{"formula": "combined attack of HF and H3O⁺ on a SiF3-OSiH3 cluster representing SiO2 with Si–O bond rupture in aqueous medium", "case": "1 M pre-complexed etchant, +3 explicit H2O, associative route", "xc": "LC-ωPBE-D3(BJ)/SMD//B3LYP-D4", "remark": "this method missed its lab check; the change with temperature is unreliable", "lg(k/s⁻¹) per bond from Eyring theory at 80 °C and c(preassociated etchant) = 1 mol/L": 3.3}
{"formula": "bare MgO(100)", "case": "surface Mg atom (bonded to 5 O, and to C of the adsorbate; 0.1 Å above the adsorbate-free surface's top heavy atom) beside intact adsorbed CF2, coverage 0.71 per nm²", "xc": "r²SCAN ΔSCF on r²SCAN+rVV10 geometries", "remark": "its lab check passed, but had no case like this; at best metastable, as a reacted form is lower", "magnesium 2p3/2 core-electron binding energy shift (ΔCEBE) from the same level in the substrate [eV]": 0.34, "Mg 2p3/2 initial-state shift vs. the substrate line [eV]": 0.16, "Mg 2p3/2 core-level shift from the substrate line (final-state part only) [eV]": 0.18}
{"formula": "quartz (SiO2)", "sg": "P3_221, trigonal", "case": "gallium–nitrogen complex (Ga(Si)–N(O)), charge +1, spin 1/2, about C1 symmetry, nucleus: Si with 4 O at 1.58 to 1.73 Å, 2.83 Å from the atom with the most spin", "xc": "HSE06 hybrid DFT", "remark": "the isotropic part lacks core polarization", "isotropic hyperfine interaction with the ²⁹Si nucleus [MHz]": 8.19, "²⁹Si dipolar hyperfine coupling T (A∥ = a_iso + 2T) [MHz]": -0.52}
{"formula": "gas-phase dissociation W(OMe)⁺ → W⁺ + OCH3", "xc": "ωB97M-V//ωB97X-D3(BJ)", "remark": "not checked against measurements", "energy of dissociation at 0 K [eV]": 4.51}